Relaxed structures from a DFT study of F on O's site next to Mg on Ti's site in SrTiO3 (I4/mcm); on the O site with 4 Sr and 2 Ti at a mean 2.49 Å

They can include metastable forms, forms that only their symmetry keeps from distorting, and reference structures, such as a clean host or a free molecule. Many lattices were held, and may come from another functional. Learned potentials proposed many of the starting structures, and made any amorphous part.

A supercell with the defect (1 F, 1 Mg, 77 O, 26 Sr and 25 Ti atoms, net moment 1 μB), relaxed in HSE06:
130
Lattice="11.0356 -5.5178 0 8.2767 8.2767 3.913 -2.7588 2.759 11.7386" pbc="T T T"
O 8.335 -2.682 1.895
O 5.43 -0.101 1.894
O 10.954 -0.105 1.888
O 2.88 2.869 1.905
Sr 11.043 -2.72 2.009
Sr 2.824 -0.015 2
Sr 8.295 0.002 1.956
Sr 5.555 2.763 1.978
O 1.352 1.329 3.681
O 6.887 1.341 3.747
O 12.4 1.35 3.739
O 6.833 6.831 3.737
O 9.657 -4.202 3.828
O 6.901 4.089 3.834
O 12.45 4.085 3.814
Ti 8.295 -2.743 3.934
O 6.894 -1.41 3.863
O 12.412 -1.416 3.859
Ti 5.553 0.027 3.932
Ti 11.061 0.033 3.944
O 4.12 1.326 3.856
O 9.639 1.325 3.858
O 15.145 1.308 3.881
Ti 2.794 2.789 3.938
Ti 8.3 2.786 3.936
Ti 13.802 2.793 3.936
Ti 5.547 5.565 3.932
Ti 11.041 5.577 3.949
O 9.718 6.836 3.922
O 4.133 -1.423 3.963
O 9.663 -1.431 3.961
O 4.133 4.069 4.01
O 9.668 4.081 3.97
O 15.206 4.088 3.956
O 8.193 -2.887 5.778
O 5.58 0.053 5.805
O 11.124 0.056 5.797
O 2.65 2.619 5.811
O 8.188 2.666 5.803
O 13.713 2.668 5.805
O 5.613 5.544 5.823
O 11.168 5.511 5.821
F 8.138 8.125 5.821
Sr 11.058 -2.722 5.88
Sr 2.815 0.007 5.894
Sr 8.296 0.015 5.865
Sr 13.816 0.016 5.872
Sr 5.539 2.775 5.876
Sr 11.061 2.775 5.875
Sr 16.545 2.759 5.872
Sr 8.293 5.496 5.871
Sr 13.832 5.519 5.867
O 9.648 -1.39 7.612
O 15.164 4.106 7.638
O 6.882 -1.417 7.743
O 9.664 1.361 7.746
O 15.189 1.351 7.749
O 4.118 4.109 7.657
O 9.641 4.113 7.657
O 9.65 6.872 7.701
Ti 8.32 -2.728 7.842
Ti 5.551 0.013 7.849
O 4.142 1.359 7.776
Ti 2.791 2.78 7.84
Ti 8.311 2.78 7.844
Ti 13.822 2.782 7.85
O 1.359 4.091 7.76
O 6.887 4.091 7.785
O 12.405 4.089 7.813
Ti 5.55 5.541 7.841
Ti 11.063 5.536 7.846
Ti 11.061 0.019 7.856
O 1.385 1.32 7.907
O 6.905 1.333 7.873
O 12.429 1.335 7.871
O 6.915 6.856 7.879
Ti 8.319 8.299 7.933
O 8.389 -2.704 9.645
O 5.445 -0.103 9.714
O 10.942 -0.093 9.703
O 2.812 2.831 9.719
O 8.368 2.791 9.714
O 13.906 2.794 9.713
O 5.43 5.417 9.716
O 10.93 5.437 9.713
O 8.404 8.319 9.726
Sr 2.798 -0.006 9.794
Sr 8.293 0.019 9.758
Sr 0.041 2.761 9.764
Sr 5.534 2.765 9.779
Sr 11.055 2.78 9.773
Sr 2.797 5.522 9.77
Sr 8.293 5.5 9.801
Sr 13.817 5.531 9.783
Sr 5.522 8.285 9.793
O 12.422 1.357 11.53
O 1.398 1.326 11.565
O 6.856 1.407 11.561
O 12.428 4.111 11.641
O 6.885 6.874 11.557
O 12.398 6.87 11.574
O 6.918 9.622 11.638
O 6.945 -1.298 11.713
O 9.603 1.273 11.69
O 4.11 1.377 11.671
O 1.252 4.07 11.688
O 6.901 4.12 11.667
O 9.637 6.835 11.711
O 4.143 6.873 11.695
O 9.719 -1.396 11.839
Ti 5.621 -0.029 11.761
Ti 11.113 0.071 11.776
Ti 2.818 2.716 11.755
Ti 8.279 2.77 11.765
Ti 13.829 2.797 11.764
O 4.084 4.137 11.785
O 9.673 4.065 11.779
O 15.176 4.098 11.792
Ti 11.061 5.537 11.759
Ti 5.539 5.554 11.754
Ti 8.299 8.295 11.802
O 13.678 2.639 13.623
O 11.146 5.528 13.623
O 5.605 5.555 13.626
O 8.171 8.17 13.638
Sr 11.05 2.789 13.723
Sr 8.292 5.522 13.71
Sr 13.82 5.527 13.7
Sr 5.529 8.289 13.707
Mg 5.505 10.978 15.55
